DFT results

cubic NbCoNiAl in F-43m, #216 by PBEsol+SOC (remark: doubtful) -> largest spin moment on one atom 0.333 μB
PdNiF6 in R-3, spins 90° spiral by DFT (PBEsol) -> largest spin moment on one atom 1.503 μB, energy relative to the parallel start 9.485 meV per Ni atom
orthorhombic BaCu3O4 in Cmmm, #65, +2.25% [001] uniaxial strain by DFT-LDA (remark: doubtful) -> largest spin moment on one atom 0.000 μB
tetragonal Ba3Ni2O6 in I4/mmm, #139 by hybrid DFT (HSE06) -> largest spin moment on one atom 1.245 μB
trigonal Sr2YFe3O9 in P-3m1, #164 by hybrid DFT (HSE06) -> largest spin moment on one atom 3.920 μB
orthorhombic Mg2FeO4 in Cmmm, #65, ++− spin pattern by hybrid DFT (HSE06) -> largest spin moment on one atom 2.047 μB
monoclinic Cu2MnSiS3Se in Cm, #8, pressure: 2.5 GPa by hybrid DFT (HSE06) -> largest spin moment on one atom 4.460 μB
rhombohedral CsCrTe2 in R3m, #160, (0001) plane strained biaxially by +1%, remaining dimensions unchanged by DFT (PBEsol) -> largest spin moment on one atom 3.100 μB, magnetocrystalline anisotropy (positive for an easy axis) 0.047 meV/atom, magnetocrystalline anisotropy per volume (positive for an easy axis) 0.239 MJ/m³, orbital moment of the most magnetic element 0.034 μB, energy relative to the unstrained cell 1.519 meV/atom, mean in-plane stress, positive in tension 0.815 GPa
Nb2WCo5Ni4 in Pmm2 by DFT (r2SCAN) (remark: doubtful) -> largest spin moment on one atom 0.724 μB
rhombohedral CsIrF6 in R-3m, #166, +1.5% [0001] uniaxial strain by MN15-L -> largest spin moment on one atom 1.488 μB
MnGaNO in Pca21 by LDA+U (remark: not the ground state) -> largest spin moment on one atom 4.031 μB
CuCl2, nanosheet, uniaxially strained in-plane by +2.4%, normal to a shortest lattice vector by DFT (r2SCAN) (remark: doubtful) -> largest spin moment on one atom 0.550 μB